Computed values

Task: estimate the r2SCAN molecular dynamics result for one impact of a neutral 25 eV Ar atom on H-covered Si(110) with one H adsorbed on each first-layer Si atom (impinging along the normal, aimed 0.1 Å from the highest Si, with the line 0.91 Å from an H atom 1.2 Å over the top and 0.10 Å from an Si atom in the top level, surface at 0 K, depths below the host's highest atom (above it negative)) (remark: one trajectory, not a mean).
Answer: projectile nearest-neighbour distance after 58.4 fs 2.52 Å, projectile nearest-neighbour distance after 92 fs 3.01 Å, projectile nearest-neighbour distance after 153.1 fs 2.52 Å, projectile nearest-neighbour distance after 189.8 fs 2.51 Å, projectile nearest-neighbour distance after 227.1 fs 2.59 Å and projectile nearest-neighbour distance after 292.1 fs 3.10 Å

Task: estimate the r2SCAN molecular dynamics result for one impact of a neutral 50 eV Ne atom on pristine monoclinic HfO2(-111) (target at 0 K, bombarded at normal incidence, line of incidence 0.80 Å from O (1.2 Å below the surface) and 1.59 Å from Hf (1.2 Å below), depth zero at the highest host atom, negative on the vacuum side) (remark: one trajectory, not a mean).
Answer: projectile nearest-neighbour distance after 16.7 fs 1.44 Å, projectile nearest-neighbour distance after 22.2 fs 1.77 Å, projectile nearest-neighbour distance after 93.9 fs 2.26 Å, projectile nearest-neighbour distance after 212.1 fs 2.00 Å, projectile nearest-neighbour distance after 327.9 fs 2.16 Å and projectile nearest-neighbour distance after 513.9 fs 2.22 Å

Task: estimate the r2SCAN molecular dynamics result for one impact of a neutral 25 eV Ar atom on β-Si3N4(0001) with 6.0 NH2/nm² and 6.0 NH/nm², then 5.3 HCl/nm² added (incident along the normal, on a line that passes 1.56 Å from Cl 2.5 Å above the top and 0.60 Å from H 0.7 Å above the top, slab at 0 K, depths below the host's highest atom, negative above it) (remark: one trajectory, not a mean).
Answer: projectile nearest-neighbour distance after 426.2 fs 3.92 Å